{"compound": "HfSnPtSe₆", "space_group": "R3, No. 146", "method": "r2SCAN+D3(BJ)", "calculated lowest direct band-gap energy E_dir [eV]": 1.388}
{"compound": "Cd₂HgS₃", "space_group": "Imm2, No. 44", "method": "HSE06", "calculated lowest direct band-gap energy E_dir [eV]": 1.514}
{"compound": "CTe2", "space_group": "P42/mnm", "method": "TM", "calculated lowest direct band-gap energy E_dir [eV]": 1.538}
{"compound": "platinum tetrafluoride (PtF₄)", "space_group": "I4₁md, No. 109", "method": "DD-RSH-CAM", "calculated lowest direct band-gap energy E_dir [eV]": 5.423}
{"compound": "Pb₂CdZnO₂S₂", "space_group": "P3m1, No. 156", "method": "GLLB-SC", "calculated lowest direct band-gap energy E_dir [eV]": 3.478}
{"compound": "CS14", "space_group": "R-3m", "system": "at 1.5 GPa", "method": "HSE06+D3(BJ)", "calculated lowest direct band-gap energy E_dir [eV]": 3.351, "harmonic mean of the directional hole effective masses [mₑ]": 2.225}
{"compound": "Ba₃SrGe₂O₆", "space_group": "P-3m1, No. 164", "system": "+1% biaxial strain parallel to (10-10)", "method": "PBEsol", "calculated lowest direct band-gap energy E_dir [eV]": 2.265}
{"compound": "Sn₄GeS₄Se₆", "space_group": "P3m1, No. 156", "method": "HSE06+D3", "calculated lowest direct band-gap energy E_dir [eV]": 1.131}
{"compound": "C₇H₄F₂Se", "space_group": "P2₁/m, No. 11", "method": "HISS+SOC", "calculated lowest direct band-gap energy E_dir [eV]": 2.270}
{"compound": "K₂ZrTiO₆", "space_group": "Cm, No. 8", "system": "+1.6% axial strain in the [100] direction", "method": "OFR2", "calculated lowest direct band-gap energy E_dir [eV]": 2.531}
{"compound": "tetragonal zinc phosphide", "system": "P = 10 GPa", "method": "LDA", "calculated lowest direct band-gap energy E_dir [eV]": 0.252, "experiment": "Zn3P2 (P42/nmc) at ambient pressure: band gap = 1.5 eV"}
{"compound": "SiCl₂F₃I", "space_group": "Cmce, No. 64", "system": "P = 2 GPa", "method": "HSE06+D3(BJ)", "calculated lowest direct band-gap energy E_dir [eV]": 3.686, "harmonic mean of the directional hole effective masses [mₑ]": 1.076}
{"compound": "Pb₃WO₆", "space_group": "Fm-3m, No. 225", "system": "P = 6 GPa", "method": "LAK", "calculated lowest direct band-gap energy E_dir [eV]": 0.607}
{"compound": "MgSc₂SnO₆", "space_group": "P-3m1, No. 164", "method": "SCAN0", "calculated lowest direct band-gap energy E_dir [eV]": 2.965, "median optical transition energy [eV]": 10.39}
{"compound": "Ca2SnO4", "space_group": "Pbam", "system": "+1.5% biaxial strain in the (010) plane", "method": "LAK", "calculated lowest direct band-gap energy E_dir [eV]": 3.419, "experiment": "unstrained Ca2SnO4 (Pbam): band gap = 5.05 eV"}
{"compound": "SiSn", "space_group": "P6₃mc, No. 186", "method": "HSE06", "calculated lowest direct band-gap energy E_dir [eV]": 0.939, "Voigt–Reuss–Hill shear modulus [GPa]": 43.03, "Young's modulus (Voigt–Reuss–Hill average) [GPa]": 105.7, "elastic stiffness c11 [GPa]": 126.9, "elastic stiffness c12 [GPa]": 39.14, "elastic stiffness c13 [GPa]": 28.28}